Simulation summary

Formula	Space group	Method	Opposite-spin valence band edge below the VBM [eV]	Energy of the other spin channel's band edge above the conduction band minimum [eV]
Na2BaNpCl8	P2/m	r²SCAN+U	0.00	0.70
Ti2V2O7	P1	r²SCAN+U	2.81	0.07
SrCuV2O7	Pnma	r²SCAN+U	0.25	0.89
CsAgScCl6	C2	r²SCAN+rVV10	0.33	3.12
K2CdCrCl6	P21/c	r²SCAN+U+rVV10	2.48	1.10
MnGaAm2O6	P21/c	r²SCAN+U	0.65	0.25
Rb2CuMnCl5	Cmc2_1	r²SCAN+U+rVV10	0.00	0.05
CsEu(SO4)2	P-3	DFT-r2SCAN	0.25	3.98